Simulation summary

Task: estimate the BEEF-vdW result for the (110) surface of YTi2Co3 in P4/mmm (6.3 Å film).
Answer: vacuum work function 3.8 eV

Task: estimate the r2SCAN+D3(BJ)-ATM result for a neutral cadmium-site vacancy (V_Cd) (site 2 of 4) in monoclinic ordered Cd0.5Zn0.5O in Cm, no. 8 (32-site supercell, all Δμ = 0 relative to the elemental phases) (remark: doubtful: it includes the strain energy of another functional's geometry).
Answer: E_form 5.2 eV

Task: estimate the PET-OMat-S (machine-learned potential) result for monoclinic Co6RhIr3Ru4 in Pm, no. 6.
Answer: shear sound speed (polycrystalline) 3.207 km/s and θ_D from the mean sound velocity 451.2 K

Q: What does BEEF-vdW give for a (010) film of Ir5Mn (~11 Å thick)?
A: The DOS within ~0.2 eV of E_F is 1.050 states/eV per atom, the spin polarization around the Fermi energy is 15.53 % and the largest local spin magnetic moment μ_spin is 2.341 Bohr magnetons.

Q: What does DFT-LDA give for the (100) surface of LiO3 in Imm2 (4.1 Å film)?
A: The DOS within ~0.2 eV of E_F is 0.663 states/eV per atom.

Task: estimate the r2SCAN meta-GGA result for the (311) surface of Mg2Si in Fm-3m (22.9 Å film).
Answer: ⟨d_NN⟩ 2.665 Å, separation of the film's two opposite outermost atomic planes 21.46 Å and smallest interatomic separation 2.460 Å

Task: estimate the OFR2 result for a monoclinic SnTiS4(001) slab in P2_1/c, no. 14 (12.2 Å slab).
Answer: ionization potential (IP) 5.4 eV

Task: estimate the DFT-LDA result for an orthorhombic Al2Ti(100) slab in Pmmn, no. 59 (4.6 Å slab).
Answer: DOS within ~0.2 eV of E_F 1.114 states/eV per atom

Q: What does TM give for Rh4Ni2In2BC in I4/mmm?
A: The E_form is -0.3 eV per atom.

Task: estimate the r2SCAN-L result for cubic ScRa2SbO6 in Fm-3m, no. 225 (remark: doubtful).
Answer: direction-averaged hole mass m_h (harmonic mean) 1.405 m₀

Q: What does r2SCAN+rVV10 give for a tetragonal Al5AgNi4(110) slab in P4/mmm, no. 123 (4.1 Å slab)?
A: The vacuum work function is 4.8 eV.

Task: estimate the r2SCAN+rVV10 result for a neutral selenium-site vacancy (V_Se) (site 2 of 2) in monoclinic Cr2NiAg2Se6 in C2/m, no. 12 (33-atom simulation cell).
Answer: DOS within ~0.4 eV of E_F 0.275 states/eV per atom, total spin magnetic moment of the cell 0.097 Bohr magnetons and largest local spin magnetic moment μ_spin 3.053 Bohr magnetons

Q: What does HSE06 hybrid DFT give for substitutional chromium on the aluminum site (Cr_Al) (6-fold site) in sillimanite (Al2SiO5) (1 in every 8 substituted)?
A: The substitutional energy is 2.1 eV.

Q: What does SevenNet-0 (machine-learned potential) give for a neutral Ti-on-Al antisite in TiNbAl2 in P4/mmm (32-atom cell, from the pure elements)?
A: The E_form is 0.8 eV.

Q: What does HSE12 give for a tetragonal AlGaBaTe4(100) slab in P4/nbm, no. 125 (4.2 Å slab)?
A: The calculated band-gap energy is 2.9 eV.

Task: estimate the r2SCAN meta-GGA result for substitutional cobalt on the vanadium site (Co_V) in A15 PtV3 (1 in every 24 substituted).
Answer: DOS within ~0.4 eV of E_F 1.134 states/eV per atom

Q: What does HSE12s give for monoclinic ScGdO3 in P2_1/m, no. 11?
A: The calculated band-gap energy is 5.6 eV.

Task: estimate the SOGGA result for a tetragonal Cu4Pt(001) slab in I4/m, no. 87 (3.7 Å slab).
Answer: vacuum work function 5.0 eV

Task: estimate the r2SCAN meta-GGA result for orthorhombic MoAs2 in Cmc2_1, no. 36.
Answer: calculated band-gap energy 0.0 eV
In the lab, MoAs2 (C2/m) shows a band gap of 0 eV (a metal, no gap).

Task: estimate the GW (G0W0 from r2SCAN) result for substitutional selenium on the sulfur site (Se_S) (site 2 of 3) in monoclinic As2S5 in C2/c, no. 15 (1 in every 20 substituted).
Answer: calculated largest eigenvalue gap in the neighborhood of the Fermi level 2.264 eV and calculated HOMO-LUMO gap 2.264 eV
In experiments on undoped As2S5 (amorphous), the optical gap is 2.2 eV (optical absorption edge).

Q: What does HSE06 hybrid DFT give for monoclinic Mo3Hf2Ge4 in P2_1/c, no. 14 (remark: doubtful: it includes the strain energy of another functional's geometry)?
A: The E_form is -0.4 eV per atom.

Task: estimate the r2SCAN meta-GGA result for Ga-III.
Answer: DOS within ~0.2 eV of E_F 0.339 states/eV per atom and ⟨v_F⟩ 18.18 10⁵ m/s

Task: estimate the HSE06 hybrid DFT result for substitutional tin on the cobalt site (Sn_Co) in C15 Co2Nb (1 in every 16 substituted).
Answer: DOS within ~0.4 eV of E_F 0.759 states/eV per atom

Q: What does HSE06 hybrid DFT give for substitutional iron on the platinum site (Fe_Pt) in trigonal Al3AuPt2Zr3 in P31m, no. 157 (1 in every 6 substituted)?
A: The substitutional energy is 3.6 eV.

Task: estimate the DFT (PBEsol) result for the (001) surface of CoPd2 in C2/m (17.8 Å film).
Answer: ⟨d_NN⟩ 2.511 Å, separation of the film's two opposite outermost atomic planes 16.11 Å and smallest interatomic separation 2.451 Å

Task: estimate the r2SCAN+SOC result for substitutional lithium on the tantalum site (Li_Ta) (6-fold site) in ε-TaN in P-62m, no. 189 (1 in every 18 substituted).
Answer: substitutional energy 1.6 eV

Q: What does r2SCAN+rVV10 give for monoclinic Fe2Y2CSi2 in C2/m, no. 12?
A: The DOS within ~0.4 eV of E_F is 0.437 states/eV per atom.

Q: What does DFT-LDA give for Mg2SbAs3 in Cmc21?
A: The E_onset (α = 10 μm⁻¹) is 1.183 eV, the spectral reflectance at 589 nm is 32.42 %, the index of refraction at 589 nm is 3.223, the absorption index k at 589 nm is 1.115, the index of refraction at 193 nm is 1.304 and the absorption index k at 193 nm is 2.331.

Task: estimate the AM05 result for S substituting for B in Pt3B in P6322 (1 in 6) (remark: doubtful: it includes the strain energy of another functional's geometry).
Answer: substitutional energy 2.0 eV

Q: What does DFT-LDA give for the (10-10) surface of BaV2CoO8 in P-3 (13.4 Å film)?
A: The net magnetic moment μ is 0.1 μ_B/atom.

Task: estimate the MACE-MPA-0 (machine-learned potential) result for tetragonal PdCo2Fe3 in P4/mmm, no. 123.
Answer: E_form 0.0 eV per atom

Task: estimate the HSE06 hybrid DFT result for a neutral Ga interstitial in Sr5InGa5 in P-6m2 (33-atom cell, from the pure elements) (remark: doubtful: it includes the strain energy of another functional's geometry).
Answer: E_form 1.2 eV